Computed values

HSE06 predicts that ordered Sn0.5Ge0.5 (#2) has a mean density of states in a window of roughly ±0.4 eV centred on EF of 0.034 states/eV per atom.
PBEsol predicts that a neutral In interstitial in In8Mg4Ba (#12) (26 atoms per supercell) (remark: doubtful) has a mean density of states in a window of roughly ±0.4 eV centred on EF of 0.395 states/eV per atom.
HSE06 predicts that the neutral As vacancy in Co5CrAs (#123) (28 atoms per supercell) has a mean density of states in a window of roughly ±0.4 eV centred on EF of 0.342 states/eV per atom, a spin polarization near the Fermi level of -26.48 %, a net spin magnetisation per cell of 42.42 μB and a highest spin moment of any atom of 2.118 μB.
r²SCAN predicts that substitutional C on the N site (site 6 of 6) in Ta3HfN6 (#11) (1 out of 24) has a mean density of states in a window of roughly ±0.4 eV centred on EF of 0.148 states/eV per atom.
rMS-RPBEl gives Ta9As2Te16 (#1) (short dopant–dopant distance) a mean density of states in a window of roughly ±0.4 eV centred on EF of 0.408 states/eV per atom.
r²SCAN predicts that the neutral vanadium vacancy (14-fold site) in NiV8 (#139) (27 atoms per supercell) has a mean density of states in a window of roughly ±0.4 eV centred on EF of 1.131 states/eV per atom.
r²SCAN+SOC gives Y2SiSe (#123) a mean density of states in a window of roughly ±0.4 eV centred on EF of 0.217 states/eV per atom.
BEEF-vdW gives CuPd3Sr2Sb4 (#115) a mean density of states in a window of roughly ±0.4 eV centred on EF of 0.397 states/eV per atom.
HISS gives substitutional Mg on the In site in InCa5 (#123) (1 out of 4) a mean density of states in a window of roughly ±0.4 eV centred on EF of 0.703 states/eV per atom.
HSE06 predicts that the neutral Sn vacancy in SnAg3Mg3 (#176) (28 atoms per supercell) has a mean density of states in a window of roughly ±0.4 eV centred on EF of 0.289 states/eV per atom.
r²SCAN+D3(BJ) predicts that the neutral Pt vacancy (next to 3 Se and 3 Te) in ordered HfPtSe2.5Te1.5 (#6) (24 atoms per supercell) has a mean density of states in a window of roughly ±0.4 eV centred on EF of 0.229 states/eV per atom.
HSE06+D3(BJ) predicts that Pt3TiTeSe7 (Cm) has a mean density of states in a window of roughly ±0.4 eV centred on EF of 0.073 states/eV per atom.
r²SCAN+SOC gives neutral Ga on the La site (8-fold site) in Ga4YLa3 (#123) (32 atoms per supercell) a mean density of states in a window of roughly ±0.4 eV centred on EF of 0.611 states/eV per atom.
r²SCAN predicts that ordered Mg0.5Zn0.5Rh2Ga (#123) has a mean density of states in a window of roughly ±0.4 eV centred on EF of 0.300 states/eV per atom.
r²SCAN+rVV10 gives substitutional Al on the Mg site (4-fold site) in V2MgO4 (#160) (1 out of 4) a mean density of states in a window of roughly ±0.4 eV centred on EF of 0.337 states/eV per atom, a spin polarization near the Fermi level of 99.96 %, a net spin magnetisation per cell of 17 μB and a highest spin moment of any atom of 1.802 μB.
r²SCAN+SOC gives ZrSc3Ge2C2 (#156) a mean density of states in a window of roughly ±0.4 eV centred on EF of 0.261 states/eV per atom.
BEEF-vdW predicts that Zn4RhZr5 (#123) has a mean density of states in a window of roughly ±0.4 eV centred on EF of 0.628 states/eV per atom.
OFR2 predicts that substitutional P on the N site (next to 1 Hf and 5 Ti) in ordered Hf0.25Zr0.5Ti1.25N (#25) (1 out of 12) has a mean density of states in a window of roughly ±0.4 eV centred on EF of 0.513 states/eV per atom.
HSE06 predicts that Ru4RhNi3 (Imm2) has a mean density of states in a window of roughly ±0.4 eV centred on EF of 0.817 states/eV per atom.
r²SCAN+rVV10 predicts that the neutral Cr vacancy in CrTi2CN2 (#107) (30 atoms per supercell) (remark: not the ground state) has a mean density of states in a window of roughly ±0.4 eV centred on EF of 0.176 states/eV per atom, a spin polarization near the Fermi level of -5.64 %, a net spin magnetisation per cell of 10.94 μB and a highest spin moment of any atom of 2.348 μB.
HSE06 gives neutral Mg on the In site (next to 12 In) in In7Mg (#225) (32 atoms per supercell) (remark: doubtful) a mean density of states in a window of roughly ±0.4 eV centred on EF of 0.451 states/eV per atom.
PBEsol gives Zn3Au2Cu16Pt3 (#5) (widely separated impurity pair) a mean density of states in a window of roughly ±0.4 eV centred on EF of 0.342 states/eV per atom and a pairwise interaction energy ΔE_int (positive = repulsive) of -0.043 eV.
r²SCAN+SOC predicts that a neutral Ru-on-Mg antisite (site 2 of 3) in Mg3Ru (I4/mmm) (32-atom cell) has a mean density of states in a window of roughly ±0.4 eV centred on EF of 0.611 states/eV per atom.
LDA predicts that a neutral Te-on-S antisite in In2GeSTe2 (P3m1) (24-atom cell) has a mean density of states in a window of roughly ±0.4 eV centred on EF of 0.372 states/eV per atom.
PBEsol predicts that a neutral C interstitial in Ca2Mg5As3N2 (I4/mmm) (24-atom cell) has a mean density of states in a window of roughly ±0.4 eV centred on EF of 0.052 states/eV per atom.
r²SCAN+SOC gives Si substituting for Al in MgSc2Ru4Al (P4/mmm) (1 in 4) a mean density of states in a window of roughly ±0.4 eV centred on EF of 0.923 states/eV per atom.
PBEsol gives neutral Ru on the Nb site in Ru2NbZr (#225) (32 atoms per supercell) a mean density of states in a window of roughly ±0.4 eV centred on EF of 0.793 states/eV per atom.
r²SCAN predicts that substitutional In on the Ga site (4-fold site) in Ga3Zn4Sr2Ge (#21) (1 out of 9) has a mean density of states in a window of roughly ±0.4 eV centred on EF of 0.335 states/eV per atom.
HSE06 gives substitutional Ca on the Sr site in PtSrBa3 (#166) (1 out of 7) a mean density of states in a window of roughly ±0.4 eV centred on EF of 0.637 states/eV per atom.
PBEsol gives the neutral Ag vacancy in SnAg4Au4 (#139) (27 atoms per supercell) a mean density of states in a window of roughly ±0.4 eV centred on EF of 0.290 states/eV per atom.
r²SCAN gives neutral Hf on the Sb site in TiHfSb (#129) (24 atoms per supercell) a mean density of states in a window of roughly ±0.4 eV centred on EF of 0.753 states/eV per atom.
optB88-vdW gives Ca2AlGa7 (C222) a mean density of states in a window of roughly ±0.4 eV centred on EF of 0.255 states/eV per atom.